| formula | space group | case | expt. | method | remark | result |
|---|---|---|---|---|---|---|
| tetragonal ZrO2 | - | under uniaxial strain of +1.5% in the [110] direction, other dimensions fixed | - | PET-OMAD-S (machine-learned potential) | - | energy relative to the unstrained cell 3.416 meV/atom; uniaxial stress, positive in tension 6.498 GPa |
| WIr3O8 | R-3 | +2.4% biaxial strain in the (0001) plane | - | DFT (r2SCAN) | - | density of states within about 0.4 eV of the Fermi level 0.241 states/eV per atom |
| cubic SrSnO3 | Pm-3m, cubic | - | - | DFT (r2SCAN) | - | formation energy -2.45 eV per atom |
| monoclinic ordered Si0.25Ge0.75O2 | C2, monoclinic | -2% [010] uniaxial strain | - | DFT-PBEsol | - | hole mass (harmonic mean over directions) 2.687 m_e; energy relative to the unstrained cell 0.899 meV/atom; uniaxial stress, positive in tension -0.701 GPa |
| tetragonal LiFeP | P4/nmm, tetragonal | - | - | DFT-PBE | - | calculated band gap 0.00 eV |
| trigonal ordered Ga0.5Al0.5As | P3m1, trigonal | P3m1-type order, 50% pairs of dissimilar atoms | - | DFT-PBE | - | energy relative to the P3m1 order with 17% unlike pairs 1.162 meV/atom |
| orthorhombic ordered W0.25Mo0.75Te2 | Imm2, orthorhombic | - | - | optB88-vdW | doubtful | hole mass (harmonic mean over directions) 1.380 m_e |
| spinel CdCr2S4 | Fd-3m, cubic | - | optical gap = 1.6 eV (spinel, 298 K) | HSEsol | - | calculated band gap 1.55 eV |
| cubic CsPbF3 | - | - | - | DFT-PBE | - | calculated smallest direct gap 2.908 eV |
| tetragonal In2AlP2As | I-4m2, tetragonal | - | - | DFT-PBEsol | - | density 4.456 g/cm³; mean distance to the nearest neighbour 2.484 Å; lattice constant a 4.104 Å; lattice constant c 17.41 Å; mean distance from the Al site to its 4 nearest neighbours 2.405 Å |
| orthorhombic Ba4CoNbO8 | Cmmm, orthorhombic | - | - | PBE+U | - | lattice constant a 5.873 Å; lattice constant b 13.18 Å; lattice constant c 5.856 Å |
| tetragonal ZnP4 | P41212, tetragonal | under uniaxial strain of +2.4% in the [100] direction, other dimensions fixed | - | DFT-PBEsol | - | hole mass (harmonic mean over directions) 0.502 m_e; energy relative to the unstrained cell 3.443 meV/atom; uniaxial stress, positive in tension 2.760 GPa |